| compound | symmetry | functional | vibrational free energy (50 K) [meV/atom] | vibrational free energy (100 K) [meV/atom] | vibrational free energy (200 K) [meV/atom] | vibrational free energy (298 K) [meV/atom] | vibrational free energy (600 K) [meV/atom] | vibrational free energy (1000 K) [meV/atom] |
|---|---|---|---|---|---|---|---|---|
| CdLi2GeO4 | Pmn2_1, No. 31 | DFT-r2SCAN | 71 | 70 | 61 | 46 | -37 | -200 |
| Ge3N4 (germanium nitride) | I-43d, No. 220 | DFT-r2SCAN | 88 | 88 | 82 | 70 | 3 | -139 |
| francium technetium chloride (Fr2TcCl6) | Fm-3m, No. 225 | r2SCAN+rVV10 | 26 | 19 | -7 | -44 | -200 | -466 |
| barium yttrium platinum oxide (BaY2PtO5) | P4/mbm, No. 127 | DFT-r2SCAN | 53 | 50 | 37 | 16 | -89 | -285 |
| strontium cobalt nitride (Sr5Co2N4) | P4/ncc, No. 130 | DFT-r2SCAN | 43 | 40 | 23 | -3 | -124 | -342 |
| lanthanum copper tungsten oxide (LaCuW2O8) | P-1, No. 2 | DFT-r2SCAN | 66 | 63 | 52 | 32 | -63 | -245 |
| Fe3TeO8 | P2, No. 3 | r2SCAN+U | 71 | 70 | 64 | 50 | -26 | -182 |
| barium magnesium silicide (BaMg2Si2) | I4/mmm, No. 139 | DFT-r2SCAN | 36 | 33 | 17 | -9 | -131 | -352 |
| ordered GeSe0.75S0.25 | P-1, No. 2 | r2SCAN+rVV10 | 26 | 21 | -2 | -36 | -184 | -440 |
| TiFeBiSrO6 | R3, No. 146 | r2SCAN+U | 58 | 56 | 45 | 26 | -69 | -253 |
| titanium aluminum nitride (Ti2AlN) | P6_3/mmc, No. 194 | DFT-r2SCAN | 64 | 63 | 56 | 42 | -39 | -203 |
| FePS | Pmn2_1, No. 31 | DFT-r2SCAN | 59 | 58 | 51 | 37 | -46 | -214 |
| AgScW2O8 | C2/c | DFT-r2SCAN | 68 | 66 | 56 | 38 | -52 | -226 |
| barium silver oxide (BaAg2O2) | I4_1/amd, No. 141 | DFT-r2SCAN | 35 | 29 | 6 | -28 | -171 | -420 |
| VSiF6 | R-3, No. 148 | r2SCAN+U | 71 | 69 | 61 | 46 | -37 | -201 |
| cesium terbium sulfide (CsTbS2) | R-3m, No. 166 | r2SCAN+rVV10 | 27 | 22 | -1 | -35 | -182 | -436 |